Calculated properties

compound	case	method	remark	nearest-neighbour Rh_ads–Al_surf distance [Å]	minimum Rh-Rh bond length between adsorbate and surface [Å]	nearest-neighbour Cl_ads–Rh_surf distance [Å]	nearest-neighbour Cl_ads–Al_surf distance [Å]	maximum Rh-Cl bond length within the adsorbate [Å]
RhCl3 on the Al/Rh-terminated (110) surface of RhAl at an initial CH3 coverage of 7.9 nm⁻²	slab area 1.01 × 10⁻¹⁴ cm² per cell	rev-vdW-DF2	an adsorbed state may be short-lived	2.42	2.75	2.49	2.50	2.37